formula  space group  measured  method  ΔE_f [eV per atom]
spinel Mn₂O₄Zn  -  formation enthalpy = -1337 kJ/mol (hetaerolite, 298.15 K)  r2SCAN+U  -2.0
Bi₂CaO₈Sn  P2, No. 3  -  r2SCAN meta-GGA  -1.5
Al₃Au₂Si₅  P2₁/m, No. 11  -  r2SCAN meta-GGA  -0.2
O₅Rh₂Zn  Pmn2₁, No. 31  -  r2SCAN meta-GGA  -1.1
NaLaAlMoO6  P4/nmm  -  HSE06 hybrid DFT  -2.7
HfN₄Si₂  Cmce, No. 64  -  r2SCAN meta-GGA  -1.3
Co₄Cr₂P₃  Pm, No. 6  -  r2SCAN meta-GGA  -0.5
Co₉H₇  P-31m, No. 162  -  r2SCAN meta-GGA  0.1
NiO₆V₂  P4₂/mnm, No. 136  -  r2SCAN+U  -2.0
SiTh  Fm-3m, No. 225  SiTh (Pnma): formation enthalpy = -30.6 kcal/mol (298 K)  r2SCAN+rVV10  -0.7
Mo3PN4  Pnma  -  r2SCAN+rVV10  -0.7
CoNiPd₆Si₄  P-62m, No. 189  -  r2SCAN meta-GGA  -0.6